DFT results

1. monoclinic Gd3Al4AmO12 (Pm, No. 6): DFT-r2SCAN magnetic moment per atom 0.1 μ_B/atom